GGA-PBEsol run on TaRh, (001)-cut slab, about 11 Å thick ({0001} on the underlying hexagonal axes), with Cu for the outermost Rh (remark: doubtful: the cells may differ in a second way, such as a distortion that only some of them made, so their differences needn't come from the stated change) finished: DOS within ~0.2 eV of EF = 0.995 states/eV per atom
GGA-PBEsol run on CoPtNiSi3 [R3m] finished: DOS within ~0.4 eV of EF = 0.485 states/eV per atom
HSE06 run on (100)-oriented Hf2NiZnN surface [P4/nmm], 10.2 Å film finished: DOS within ~0.2 eV of EF = 0.388 states/eV per atom
r²SCAN run on Ga7AlN5As3 [P3m1], Pb replacing Ga (Pb_Ga) (next to 1 N), 1 in 14 finished: DOS within ~0.4 eV of EF = 0.067 states/eV per atom